Computed values

IrPaRbO$_6$ (space group Imma, no. 74) by r2SCAN meta-GGA => quadrupole coupling size (Ir) 225 MHz, highest NQR line (Ir) 113 MHz
Ir$_2$NiLa$_2$ (space group Immm, no. 71) by r2SCAN meta-GGA => field gradient Vzz (Ir) 33.8 ×10²¹ V/m², field gradient's asymmetry (Ir) 0.80, quadrupole coupling size (Ir) 668 MHz, highest NQR line (Ir) 368 MHz
RbFeCl4 (space group Pnma) by r²SCAN+SOC => orbital moments (spins along b, Fe) 0.028 μB, orbital moments (spins along c, Fe) 0.028 μB
OsTlRbCl$_6$ (space group C2, no. 5) by r²SCAN+rVV10 => electron effective mass 10.00 electron masses
VCuO$_4$ (space group Imma, no. 74), at 600 K by r²SCAN+rVV10 => frequency below which heat is carried (50%) 127 cm-1, frequency below which heat is carried (90%) 404 cm-1
Zn$_4$NaAs$_3$ (space group R$\bar{3}$m, no. 166) by HSE06+SOC => undoped carriers of each sign (300 K) 3.7e+13 per cm³
tetragonal perovskite strontium tantalum oxynitride, negative charge carriers (e⁻) by HSE06+SOC => highest power factor over relaxation time (300 K) 20 ×10¹⁰ W/(m K² s), highest power factor over relaxation time (600 K) 55 ×10¹⁰ W/(m K² s), highest power factor over relaxation time (900 K) 92 ×10¹⁰ W/(m K² s)
BeCu$_2$GeS$_4$ (space group I$\bar{4}$2m, no. 121) by GW (G0W0 from r²SCAN) => calculated band gap 1.7 eV
beta-trilithium tantalate (space group C2/c, no. 15), Li$_{\mathrm{Ta}}$ center by r²SCAN with HSE06 band edges => unpaired electrons (charge 0) 2
PdCuCs$_2$Cl$_6$ (space group I4/mmm, no. 139) by r2SCAN meta-GGA => Curie Weiss temperature 51 K
ZnIrMnTa (space group I$\bar{4}$m2, no. 119) by r2SCAN meta-GGA => field gradient's asymmetry (Ta) 0.35, field gradient Vzz (Mn) -0.45 ×10²¹ V/m²
Cr$_2$Li$_3$O$_5$ (space group P$\bar{1}$, no. 2) by r²SCAN+U => hole mass (at 12° from c) 2.7 m_e, hole mass (at 8° from b) 5.6 m_e